{"compound": "C9H8CuN4O3", "space_group": "#2", "method": "r2SCAN+rVV10", "mean atomic volume [Å^3/atom]": 10}
{"compound": "Am2Ti3O8", "space_group": "#12", "method": "r2SCAN+U", "mean atomic volume [Å^3/atom]": 13}
{"compound": "Zr5Pd4Zn", "space_group": "P4/mmm", "method": "r2SCAN meta-GGA", "mean atomic volume [Å^3/atom]": 19}
{"compound": "BaPmAgTe3", "space_group": "Cmcm", "method": "r2SCAN+rVV10", "mean atomic volume [Å^3/atom]": 33}